Task: estimate the r2SCAN+rVV10 result for polar orthorhombic (Pca21) HfO2 with Gd on 6.25% of the cation sites and compensating vacancies on 1.56% of the O sites ((111) film at -1% biaxial strain, one quasi-random Hf30Gd2O63 cell, uniform polarization reversal with the polar and spacer layers swapping roles) (remark: 4f levels left out).
Answer: volume per cation at the transition state 33.26 Å3 and calculated electronic band gap (at the transition state) 4.18 eV

Task: estimate the r2SCAN+rVV10 result for cation-codoped polar orthorhombic ZrO₂ containing Al (6.25% of cation sites) and Ta (6.25% of cation sites) ((001) epitaxial film, biaxial strain of -2%, alloy modelled by one Zr₂₈Al₂Ta₂O₆₄ SQS, spatially uniform switching via a tetragonal structure).
Answer: volume per cation at the transition state 32.58 Å3 and calculated electronic band gap (at the transition state) 4.24 eV

Task: estimate the r2SCAN+rVV10 result for Pca2₁ ZrO₂ with 6.25% Ce on the cation sites (biaxially strained (+1%) (111) film, single Zr₃₀Ce₂O₆₄ SQS, coherent polarization reversal by exchange of the polar and nonpolar spacer layers).
Answer: volume per cation at the transition state 34.68 Å3 and calculated electronic band gap (at the transition state) 2.56 eV

Q: What does r2SCAN+rVV10 give for wurtzite Al0.75Sc0.25N with Hf on 6.25% of the cation sites and compensating vacancies on 2.08% of the cation sites ((0001) film at -3% biaxial strain, one quasi-random Al32Sc12Hf3N48 cell, lowest unconstrained path found for polarization reversal in 48 formula units)?
A: The volume per cation at the transition state is 22.75 Å3, the c/a ratio at the transition state is 1.641 and the calculated electronic band gap (at the transition state) is 2.85 eV.

Q: What does r2SCAN+rVV10 give for antipolar orthorhombic (Pbca) HfO2 with Ca on 6.25% of the cation sites and compensating vacancies on 3.12% of the O sites (clamped to the polar phase's (111) plane at +2% biaxial strain, in its own lowest orientation, one quasi-random Hf30Ca2O62 cell)?
A: The cell volume per cation is 34.08 Å3 and the average biaxial film stress σf (compressive negative) is 7.6 GPa.

Q: What does r2SCAN+rVV10 give for wurtzite AlN with 8.33% Li and 16.7% Hf on the cation sublattice (fully relaxed, one Al₃₆Hf₈Li₄N₄₈ SQS, uniform switching through the layered hexagonal (P6_3/mmc) structure)?
A: The volume per cation at the transition state is 21.21 Å3, the c/a ratio at the transition state is 1.289 and the calculated electronic band gap (at the transition state) is 1.93 eV.

Q: What does r2SCAN+rVV10 give for polar orthorhombic (Pca21) Hf0.25Zr0.75O2 with Y on 12.5% of the cation sites and compensating vacancies on 3.12% of the O sites (stress-free, one quasi-random Zr21Hf7Y4O62 cell, uniform polarization reversal with the polar and spacer layers swapping roles) (remark: a more distorted form of the stress-free polar phase is lower)?
A: The volume per cation at the transition state is 34.41 Å3 and the calculated electronic band gap (at the transition state) is 4.14 eV.

Q: What does r2SCAN+rVV10 give for layered hexagonal (held flat) AlN with Zr on 6.25% of the cation sites and compensating vacancies on 2.08% of the cation sites (clamped to the wurtzite phase's (0001) plane at -3% biaxial strain, one quasi-random Al44Zr3N48 cell)?
A: The cell volume per cation is 18.82 Å3, the c-to-a ratio is 1.525 and the average biaxial film stress σf (compressive negative) is -49.1 GPa.

Q: What does r2SCAN+rVV10 give for wurtzite Al₀.₇₅Sc₀.₂₅N with 8.33% Zn and 8.33% Hf on the cation sublattice (zero external stress, single Al₂₈Sc₁₂Hf₄Zn₄N₄₈ SQS cell, lowest-lying free (unconstrained) switching path found, 48-f.u. cell)?
A: The volume per cation at the transition state is 23.60 Å3, the c/a ratio at the transition state is 1.510 and the calculated electronic band gap (at the transition state) is 2.46 eV.

Task: estimate the r2SCAN+rVV10 result for polar orthorhombic (Pca21) HfO2 with In on 6.25% of the cation sites and compensating vacancies on 1.56% of the O sites ((001) film at 0% biaxial strain, one quasi-random Hf30In2O63 cell, uniform polarization reversal with oxygen crossing the cation planes, through Pbcm).
Answer: volume per cation at the transition state 32.73 Å3 and calculated electronic band gap (at the transition state) 3.95 eV

Task: estimate the r2SCAN+rVV10 result for layered hexagonal (held flat) AlN with Zn on 16.7% of the cation sites and Ti on 16.7% of the cation sites (clamped to the wurtzite phase's (0001) plane at -1% biaxial strain, one quasi-random Al32Zn8Ti8N48 cell).
Answer: cell volume per cation 19.41 Å3, c-to-a ratio 1.459 and average biaxial film stress σf (compressive negative) -35.6 GPa

Q: What does r2SCAN+rVV10 give for polar orthorhombic (Pca21) ZrO2 with uncompensated vacancies on 3.12% of the O sites ((111) film at -2% biaxial strain, Zr32O62 cell, uniform polarization reversal with oxygen crossing the cation planes, through Pbcm)?
A: The volume per cation at the transition state is 32.27 Å3 and the calculated electronic band gap (at the transition state) is 1.92 eV.

Q: What does r2SCAN+rVV10 give for rs-GaN with 4.17 cation% Zn and 4.17 cation% Ge (zero pressure, one Ga₄₄Zn₂Ge₂N₄₈ SQS)?
A: The cell volume per cation is 18.69 Å3.

Task: estimate the r2SCAN+rVV10 result for ZnO:Co (4.17 cat%), layered hexagonal structure with the layers fixed flat (zero pressure, one Zn₄₆Co₂O₄₈ SQS).
Answer: cell volume per cation 22.40 Å3, c-to-a ratio 1.301 and N↑ − N↓ spin moment per cell, starting from parallel spins 6 μ_B

Task: estimate the r2SCAN+rVV10 result for Pca2₁ ZrO₂ with 6.25% La on cation sites, compensated by vacancies on 1.56% of O sites ((111) epitaxial film, biaxial strain of +2%, alloy modelled by one Zr₃₀La₂O₆₃ SQS, spatially uniform switching via a tetragonal structure) (remark: the tetragonal structure is distorted).
Answer: volume per cation at the transition state 35.25 Å3 and calculated electronic band gap (at the transition state) 3.74 eV

Q: What does r2SCAN+rVV10 give for zinc blende GaN with Sr on 25% of the cation sites and Ge on 25% of the cation sites (stress-free, one quasi-random Ga24Sr12Ge12N48 cell)?
A: The cell volume per cation is 26.61 Å3.